DFT results

Ti3Pt2Si (P4/mmm) by DFT (LDA) -> formation energy -0.86 eV/atom